Computed values

pair of neutral B and Nb atoms in vacuum, lowest electronic state found, unrestricted calculation
functional: scalar-relativistic r²SCAN
expectation value of S² (0.9 Å apart): 1.00
expectation value of S² (1 Å apart): 2.06
expectation value of S² (1.1 Å apart): 2.03
expectation value of S² (1.2 Å apart): 2.03
expectation value of S² (1.3 Å apart): 2.03
expectation value of S² (1.4 Å apart): 2.02

diamond cubic Si in Fd-3m, Au on Si's site next to N on Si's site, charge -1, spin 1/2, about Cs symmetry, nucleus: Si with 4 Si at 2.36 to 2.37 Å, 5.9 Å from the atom with the most spin, mean of 2 alike
functional: DD-PBE0 on HSE06 geometries
net spin on the atom (in its Voronoi cell): 0.034 electrons

EtOH adsorbed on bare GaN(10-10), coverage 1.01 per nm², reacted: split into C2H5O (on Ga) and H (on N), 1 O-H bond opened
functional: ωB97M-V//r²SCAN+rVV10
remark: not checked against measurements; other products may be lower
reactive adsorption energy from the gas (negative if exothermic): -2.59 eV

a-InGaZnO₄ model prepared by cooling at 3 K/ps, Zn atom (bonded to 4 O; to 5 O without the defect; 2.32 Å from the defect) at an O vacancy (charge +2; the missing O was bonded to 2 Ga and 2 Zn; nearest metals Ga at 2.1 Å, Zn at 2.2 Å, Zn at 2.3 Å, Ga at 2.3 Å and In at 3.4 Å)
functional: DFT (r2SCAN)
remark: such values missed their lab check; a learned potential made the glass; the sign means little, as η is near 1
quadrupole coupling C_Q of ⁶⁷Zn: -16.6 MHz
field-gradient asymmetry η: 0.92

amorphous InGaZnO_x (In/Ga/Zn molar ratio 4/2/3), Zn atom (bonded to 4 O; to 5 O without the defect; 3.87 Å from the defect) at interstitial H (charge -1; as a hydroxyl; nearest metals Zn at 2.7 Å, Ga at 2.7 Å, Zn at 2.7 Å, In at 2.8 Å and In at 3.0 Å)
functional: DFT (r2SCAN)
remark: not checked against measurements; a learned potential made the glass; metals trap two of the electrons, and in HSE06 such forms are almost never as stable as charge +1; includes a lasting rearrangement of the glass; without the cell's charged background, about 0.2 eV higher per unit of positive charge; with the core hole its sign may differ
initial-state Zn 1s binding-energy shift (relative to its element's mean in the defect-free film): -0.36 eV
initial-state Zn 1s binding-energy shift (relative to the same atom without the defect): 0.37 eV

a-HfO₂ between ruthenium (0001) contacts, Hf atom (bonded to 5 O at 2.03 to 2.15 Å and 3 Ru at 3.05 to 3.57 Å; 2.8 Å into the amorphous HfO2 from the electrode's outer plane) in a stack
functional: LAK ΔSCF on r²SCAN geometries
remark: atoms' shifts narrowly missed their lab check; one small model of the interface; the stack has a lower, rebuilt form; the oxide's binding energies are probably too high
difference of the Hf 4f binding energy from that of gaseous HfF4 (the solid's counted from the Fermi level, and the gas's from the vacuum level): -9.06 eV

a-Ga₂O₃, H atom (neighbours Ga at 1.72 Å (which has 5 O), Ga at 1.75 Å (4 O); nearest O at 2.35 and 2.43 Å) at interstitial H (charge -1; as H on metal; nearest metals Ga at 1.7 Å, Ga at 1.8 Å, Ga at 2.6 Å, Ga at 3.2 Å and Ga at 3.4 Å)
functional: LAK on r²SCAN geometries
remark: such values missed their lab check, which had only other elements; a learned potential made the glass; usually not the lowest form at this charge
quadrupole coupling C_Q of ²H: -0.045 MHz
field-gradient asymmetry η: 0.89

hexagonal TaN in P6̄m2, no. 187, randomly located nitrogen vacancy defects (V_N), concentration 24% on the nitrogen sublattice, 11.8 per 100 sites overall, frozen ions, orientationally averaged
functional: r²SCAN + Kubo-Greenwood on PBEsol geometries
remark: not checked against measurements; unreliable and perhaps mostly an artifact, as the method gives even the perfect crystal a sizable resistivity; the host has few or slow carriers, so it may be off severalfold
residual resistivity: 550 μΩ cm
residual resistivity per defect concentration: 47 μΩ cm per % of sites

vacuum-separated HfO₂ (111) slab containing 5 cation planes and constructed from the nonpolar orthorhombic structure (space group Pbcn), indices for (a, b, c) = (4.9, 5.7, 5.2) Å, 4 H₂O(ads) per 48 Å² on each side
functional: r²SCAN on r²SCAN+rVV10 geometries
remark: not checked against measurements
energy relative to the bulk monoclinic (P21/c) phase and free H2O at 0 K: -8.2 meV per cation
energy of the crystal that it was cut from relative to the bulk monoclinic (P21/c) phase: 92.7 meV per cation

reaction AlH(Cp)* → Al(Cp)* + H* on Al-terminated Al3Ta(110)
functional: optB88-vdW//rev-vdW-DF2
remark: this method puts whole depositions too far uphill
reaction energy (each species adsorbed separately): 0.58 eV

monoclinic AuAl in P2₁/m, no. 11, interstitial Al, cell_angle_beta 92
functional: RPBE + dilute-defect thermodynamics
remark: not checked against measurements
effective formation energy at low temperature (stoichiometric crystal): 1.73 eV

amorphous In-Ga-Zn oxide (In:Ga:Zn = 3:1:1), In atom (neighbours O at 2.04, 2.22, 2.23, 2.32 and 2.43 Å; H at 1.80 Å; nearest metal Ga at 2.93 Å; 1.8 Å from the defect) at an O vacancy holding one H (charge +1; as H on metal; the missing O was bonded to 2 In and 1 Zn; nearest metals In at 1.8 Å, Zn at 1.9 Å, In at 2.1 Å, In at 3.3 Å and Zn at 3.4 Å)
functional: r²SCAN ΔSCF
remark: not checked against measurements; a learned potential made the glass; includes a lasting rearrangement of the glass; without the cell's charged background, about 0.2 eV higher per unit of positive charge
core-level In 3d binding-energy shift (relative to its element's mean in the defect-free film): 0.12 eV

amorphous InGaZnO_x (In/Ga/Zn molar ratio 5/1/3), O atom (bonded to 3 In and 1 Zn; 3.56 Å from the defect) at an O vacancy holding one H (charge +1; as H on metal; the missing O was bonded to 2 In and 1 Zn; nearest metals In at 2.1 Å, In at 2.1 Å, Zn at 2.2 Å, In at 3.2 Å and Zn at 3.2 Å)
functional: LAK on r²SCAN geometries
remark: such values missed their lab check; a learned potential made the glass
quadrupole coupling C_Q of ¹⁷O: -1.03 MHz

monoclinic HfO₂(001)/amorphous SiO₂ stack, O vacancy (charge -1; spin moment 1 μB; 0.2 Å into the monoclinic HfO2 from the interface; nearest its centre are Si at 1.4 Å, O at 2.0 Å and Hf at 2.0 Å) in a stack
functional: PBEsol on HSE06 geometries
remark: atoms' shifts narrowly missed their lab check; one small model of the interface
initial-state Si 2p binding-energy shift caused by the defect (one atom 1.4 Å from the defect's centre): -1.18 eV
initial-state O 1s binding-energy shift caused by the defect (one atom 2.0 Å from the defect's centre): -0.31 eV
initial-state Hf 4f binding-energy shift caused by the defect (one atom 2.0 Å from the defect's centre): -0.46 eV
initial-state Hf 4f binding-energy shift caused by the defect (one atom 2.4 Å from the defect's centre): -0.74 eV
initial-state O 1s binding-energy shift caused by the defect (one atom 2.6 Å from the defect's centre): -0.24 eV
initial-state O 1s binding-energy shift caused by the defect (one atom 2.8 Å from the defect's centre, the lower in value of 2 sorts there): -1.09 eV

Ti/1H-MoTe₂ free-standing monolayer with one Te2 double vacancy, both Te atoms of a column removed (one Ti atom), in its adsorbed configuration
functional: r²SCAN+rVV10
remark: this method missed its lab check
distance from the sheet's mid-plane: 1.79 Å

tetragonal Sr₂Pb₃ in P4/mbm, no. 127, geometry optimized at the r²SCAN level
functional: LAK
product ρλ of resistivity and mean free path (constant mean free path, along a): 21.0 ×10⁻¹⁶ Ω m²
product ρλ of resistivity and mean free path (constant mean free path, along c): 22.3 ×10⁻¹⁶ Ω m²
product ρλ of resistivity and mean free path (constant mean free path, from the conductivity's mean over directions): 21.5 ×10⁻¹⁶ Ω m²

bimolecular gas-phase exchange NbF₅ + Si₂H₆ → NbHF₄ + SiH₃SiH₂F
functional: transition-state theory with Eckart tunneling on PBE0-D3(BJ)//ωB97X-D3(BJ)
remark: not checked against measurements
log10 of the rate constant in cm³ molecule⁻¹ s⁻¹ (100 °C, high-pressure limit): -24.5
log10 of the rate constant in cm³ molecule⁻¹ s⁻¹ (200 °C, high-pressure limit): -22.3
log10 of the rate constant in cm³ molecule⁻¹ s⁻¹ (300 °C, high-pressure limit): -20.9
log10 of the rate constant in cm³ molecule⁻¹ s⁻¹ (400 °C, high-pressure limit): -19.8

monoclinic Al₇BN₈ in Cm, no. 8, Be incorporated on the B sublattice, ordered alloy
functional: r²SCAN with HSE06 band edges + a polaron self-interaction correction
remark: the host's gap may be too narrow; this method missed its lab check
transition level above valence band (0/-1): 1.06 eV
transition level below conduction band (0/-1): 4.02 eV

aqueous conversion of [HfF(H2O)7]³⁺ (dodecahedral, singlet) to [HfF(H2O)6]³⁺ (pentagonal bipyramidal, singlet), atom balance closed with H2O(liq)
functional: LC-ωPBE-D3(BJ)/SMD//B3LYP-D4 with no outer waters
remark: not checked against measurements
standard Gibbs energy change at 25 °C: 7.4 kJ/mol

gaseous SiH(OH)3⁺, doublet, cation of: trihydroxysilane
functional: ωB97X-D3(BJ)
zero-point energy: 1.264 eV
lowest harmonic wavenumber: 277 cm-1
highest harmonic wavenumber: 3860 cm-1

substitutional nitrogen impurity (N_O) in an amorphous oxide of In and Ga in the atomic ratio 2:1, O site originally coordinated by two Ga at 1.85 and 1.87 Å and one In at 2.30 Å
functional: hybrid DFT (HSE06)
remark: a learned potential made the glass; not checked against measurements, and a related check on crystals missed; a single hole may be bound too weakly; one site in one model; may include the glass's own relaxation
transition level below conduction band (+1/0): 0.68 eV
transition level below conduction band (0/-1): 0.27 eV
transition level above valence band (+1/0): 1.71 eV
transition level above valence band (0/-1): 2.11 eV

Cl-covered Si(001)-2×1, reaction SiH4(g) + Cl* → SiH3* + HCl(g) (exchange with a surface group; the two bonds swap partners) at a surface Ge atom next to Si, 2.36 nm² cell
functional: rev-vdW-DF2//r²SCAN+rVV10
remark: not checked against measurements; other bonds change too
reaction energy (from the separated reactants to the separated products): 0.21 eV
reaction energy (from the separated reactants to the adsorbed products, before desorption): 0.36 eV

an O vacancy with added H near the interface of amorphous SiO2 on amorphous InGaZnO4, 1.6 Å into the amorphous SiO2 from interface 1
functional: DFT (r2SCAN)
remark: one site in one model; shallow levels aren't counted; the passivant doesn't stay bonded at the defect
stable charge across the gap of amorphous InGaZnO4: 3 e

(101̄0) surface of wurtzite ZnO with 8.9 HBr per nm² adsorbed on the bare surface, removal of one surface atom as ZnBr2(g), surface area of 1.34 nm² per cell
functional: RPBE//r²SCAN+rVV10
remark: not checked against measurements; a rebuilt layer, which a real surface needn't reach; an upper bound
removal energy (at the easiest site found, with any ligands taken from the surface): 0.97 eV

pair of neutral Y and Lu atoms in vacuum, lowest-energy state found, with respect to the isolated atoms
functional: scalar-relativistic CCSD(T)
remark: not checked against measurements
interaction energy (1.6 Å apart): 17.91 eV
interaction energy (1.8 Å apart): 7.816 eV
interaction energy (2 Å apart): 3.020 eV
interaction energy (2.2 Å apart): 0.993 eV
interaction energy (2.4 Å apart): 0.036 eV

H interstitial near the interfaces of a HfO₂/SiO₂/Si(110) gate stack, 2.7 Å into the amorphous SiO2 from interface 4, the lower (110) face of Si against SiO2, bonded to 1 O at charge +1, bonded to 1 H at charge -1
functional: hybrid DFT (HSE06)
remark: one site in one model; shallow levels aren't counted; the defect moves or rebonds away from this site; its depth differs with its charge
stable charge with the Fermi level at the VBM of Si: 1 e
stable charge with the Fermi level at the CBM of Si: -1 e

bare NiAl(110), surface Ni atom (bonded to 6 Al and 4 Ni, and to C of the adsorbate; 0.1 Å below the adsorbate-free surface's top heavy atom) beside intact adsorbed CF3COOH, coverage 1.08 per nm²
functional: r²SCAN ΔSCF on r²SCAN+rVV10 geometries
remark: its lab check passed, but had no case like this
core-level Ni 2p3/2 binding energy (from the Fermi level, calibrated to one measured line): 853.10 eV
core-level Ni 2p3/2 binding-energy shift (relative to the substrate's own line): 0.23 eV
initial-state part of the Ni 2p3/2 shift (relative to the substrate's own line): 0.28 eV
final-state (screening) part of the Ni 2p3/2 shift (relative to the substrate's own line): -0.05 eV

Mn on the Sc sublattice at the Σ5 (210)[001] symmetric tilt GB of Cu3Au-type Al₃Sc, segregation site: most open Sc, boundary area per solute atom = 1.12 nm²
functional: DFT (r2SCAN)
remark: not checked against measurements
segregation energy from a substitutional site in bulk Al3Sc (negative if bound): 0.17 eV

junction of face-centered cubic copper (111) and hexagonal close-packed ruthenium (101̄0), bottom-to-top order, 10:5 surface-cell match, maximum strain 1.8%, 19° twist between close-packed rows of successive crystals
functional: RPBE
remark: the same calculation in r2SCAN missed its lab check; an idealized interface
work of adhesion (between the lower Cu and the upper Ru): 2.65 J/m²

gaseous TaO(OH)⁻, doublet, anion of: hydroxooxotantalum
functional: ωB97X-D3(BJ)
zero-point energy: 0.394 eV

orthorhombic PtSi in Pnma, no. 62, freestanding 1.19-nm-thick (001)-oriented thin film, 16 atomic layers thick, Si surface and Pt subsurface layers on each side, 0.66 Å apart before relaxation
functional: DFT (r2SCAN)
relaxed interlayer spacing (layers 1 and 2 from the top): 0.860 Å
relaxed interlayer spacing (layers 2 and 3 from the top): 0.414 Å
relaxed interlayer spacing (layers 3 and 4 from the top): 0.601 Å

gas-phase EI fragmentation pathway Co(CO)(NO)(PH₃) + e⁻ → [Co(CO)(PH₃)]⁺ + NO + 2e⁻
functional: B2GP-PLYP-D3(BJ)//ωB97X-D3(BJ)
remark: not checked against measurements
thermochemical threshold energy at 0 K: 7.62 eV